Compound & Symmetry & Functional & Remark & Result \\
\hline
Sr2ScPt4Ge3 & P-4m2 & r2SCAN & metallic, and in good metals electrons carry most of the heat & Pugh ratio (K/G) 3.35; longitudinal elastic wave velocity (v$_{l}$) 3.87 km/s; sound velocity v$_{T}$ (shear mode) 1.79 km/s; average elastic wave velocity v$_{m}$ 2.01 km/s; θ$_{Debye}$ 220 K; minimum lattice contribution to the thermal conductivity 0.56 W/m-K \\
C$_{2}$H$_{10}$F$_{10}$N$_{2}$Np$_{2}$ & C2/c & r2SCAN+rVV10 & - & average N Bader charge -1.16 e; average H Bader charge 0.35 e; average Np Bader charge 2.85 e; average C Bader charge 0.30 e; average F Bader charge -0.75 e \\
Na2BSO4F3 & P-1 & r2SCAN shifted to the HSE06 gap & - & direct absorption onset at α = 1 μm⁻¹ 9.22 eV; computed offset of the absorption onset above the band gap 1.20 eV; direct absorption onset at α = 10 μm⁻¹ 10.14 eV; coefficient of direct absorption for 589 nm light 0.00 per μm; theoretical maximum power conversion efficiency of a 0.5 μm thick solar cell from direct absorption 0.0 % \\
Y2IrPtC & P4/mmm & r2SCAN & - & interband ε$_{2}$ at 0.5 eV 9.2; interband ε$_{2}$ at 0.75 eV 13; interband ε$_{2}$ at 1 eV 18; interband ε$_{2}$ at 1.25 eV 17; interband ε$_{2}$ at 1.5 eV 14; interband ε$_{2}$ at 2 eV 14 \\
BiSF & Pnma & r2SCAN+rVV10 shifted to the HSE06 gap & - & refractive index for 589 nm light polarised parallel to the a-axis 3.15; refractive index along the b axis at 589 nm 3.10; refractive index along the c axis at 589 nm 2.99 \\
LaHfAu$_{2}$Ga$_{2}$ & P$\bar{6}$m2 & r2SCAN & - & mean Bader atomic volume of lanthanum 23.3 Å³; mean Bader atomic volume of hafnium 14.5 Å³; mean Bader atomic volume of gold 25.6 Å³; mean Bader atomic volume of gallium 18.3 Å³ \\
PdCuZn$_{6}$ & R$\bar{3}$m & r2SCAN & - & mean Bader atomic volume of palladium 17.5 Å³; mean Bader atomic volume of copper 13.6 Å³; mean Bader atomic volume of zinc 12.9 Å³ \\
Na$_{3}$Pt$_{4}$Ge$_{4}$ & I$\bar{4}$3m & r2SCAN & - & N(E$_{F}$) with SOC 0.28 per eV per atom \\
RbKAs$_{2}$P & Fmmm & r2SCAN+rVV10 & - & computed lowest direct bandgap 0.64 eV \\
Ag$_{3}$TeS$_{3}$I & R3m & r2SCAN+rVV10 & - & ΔE(VB1–VB2) 0.00 eV \\
Na5UTe5 & C2/m, No. 12 & HSE06 & - & computed bandgap 1.1 eV \\
CoBe$_{12}$ & I4/mmm & r2SCAN & - & spectral position of the reflectivity minimum 570 nm; reflectance at the dip 46 % \\